Calculated properties

gaseous Rh(OMe)3, name: trimethoxorhodium; G0W0@ωB97X-D3(BJ)//ωB97X-D3(BJ) (remark: not checked against measurements); IE of occupied level 1, numbered from the top with degenerate levels merged 8.7 eV; IE of occupied level 2, numbered from the top with degenerate levels merged 9.0 eV; IE of occupied level 3, numbered from the top with degenerate levels merged 10.3 eV; IE of occupied level 4, numbered from the top with degenerate levels merged 11.4 eV; IE of occupied level 5, numbered from the top with degenerate levels merged 12.3 eV; IE of occupied level 6, numbered from the top with degenerate levels merged 15.1 eV